Simulation summary

The band of the B-O stretch of OH bonded to B and Hf (mixed with the Si-O stretch of O bonded to B and Si; one mode per cell) at the reacting site after the step B-O-H* + HfCl4 → B-O-HfCl3* + HCl (earlier: BCl3 binds at O-H and loses Cl as HCl, then H2O replaces the grafted group's Cl with OH, releasing HCl (twice)) on (101)-oriented alpha-cristobalite SiO₂ with 4.9 Q3 Si-OH surface sites per nm² (supercell cross-section 1.6 nm²) was studied in PBEsol (remark: not checked against measurements; the product may have lower forms), where its IR intensity per cell with the field normal to the surface equals 6.6 km/mol. Within r2SCAN+rVV10, the band of the antisymmetric deformation of CH3 bonded to N (4 modes per cell) at the reacting site after the step SiMe3(NMe2) → SiMe3* + NMe2* on clean β-Si₃N₄(0001) surface (supercell cross-section 1.5 nm²) (remark: not checked against measurements; the product may have lower forms) is found to have an IR intensity per cell with the field normal to the surface of 17 km/mol. The band of the B-B stretch of BH2 bonded to B (mixed with the skeletal bend at Si bonded to B and three Si; one mode per cell) at the reacting site after the step Si-H* + B2H6 → Si-B2H5* + H2 on Si(100)-(2×1):H with one H bonded to each Si of every dimer (supercell cross-section 1.2 nm²) was studied in r2SCAN+rVV10 (remark: not checked against measurements; the product may have lower forms), where its IR intensity per cell with the field normal to the surface equals 0.5 km/mol. Within rev-vdW-DF2, the band of the Hf-O stretch of O bonded to Hf and Mo (mixed with the Mo-O stretch of O bonded to three Hf and Mo; the higher in wavenumber of 2 such; one mode per cell) at the reacting site after the step O-MoO2Cl* + H2O → O-MoO2(OH)* + HCl (earlier: MoO2Cl2 binds at O-H and loses Cl as HCl) on hydroxylated monoclinic HfO₂(1̄11) with terminal and bridging OH densities of 2.3 and 2.3 nm⁻² respectively (supercell cross-section 1.3 nm²) (remark: not checked against measurements; the product may have lower forms) is found to have an IR intensity per cell with the field normal to the surface of 33 km/mol. The band of the twist of SiH2 bonded to two O (mixed with the torsion of OH bonded to Si; one mode per cell) at the reacting site after the step O-SiH2(NEt2)* + H2O → O-SiH2(OH)* + HNEt2 (earlier: SiH2(NEt2)2 binds at O-H and loses NEt2 as HNEt2) on a-InGaZnO₄ with 6.9 surface OH sites per nm² (supercell cross-section 1.2 nm²) was studied in r2SCAN+rVV10 (remark: not checked against measurements; one small patch, and a learned potential made the glass; the product may have lower forms), where its IR intensity per cell with the field normal to the surface equals 1.2 km/mol. The band of the symmetric Mo-C stretch of C bonded to three Mo and O (one mode per cell) at the reacting site after the step Ru(dmbd)(CO)3 → Ru(dmbd)(CO)2* + CO* (dmbd = 2,3-dimethylbutadiene) on uncovered (110) face of molybdenum (supercell cross-section 1.1 nm²) was studied in r2SCAN+rVV10 (remark: not checked against measurements; the product may have lower forms), where its IR intensity per cell with the field normal to the surface equals 0.1 km/mol. The band of the rock of CH3 bonded to Si (the highest in wavenumber of 3 such; 3 modes per cell) at the reacting site after the step Ge-H* + SiMe3(NMe2) → Ge-SiMe3* + HNMe2 on Ge(111) with a full monolayer of H in on-top sites (supercell cross-section 1.2 nm²) was studied in rev-vdW-DF2 (remark: not checked against measurements; the product may have lower forms), where its IR intensity per cell with the field normal to the surface equals 70 km/mol. Within PBEsol, the band of the Mo-F stretch of F bonded to Mo (the lower in wavenumber of 2 such; one mode per cell) at the reacting site after the step O-H* + MoF6 → O-MoF5* + HF on hydroxylated α-Al₂O₃(0001) slab bearing 15.3 bridging OH per square nanometer of surface (supercell cross-section 1.4 nm²) (remark: not checked against measurements; the product may have lower forms; less sure, as it couples to atoms that were held; rough, from few k-points) is found to have an absolute IR intensity A per cell (E ∥ surface, both directions summed) of 70 km/mol.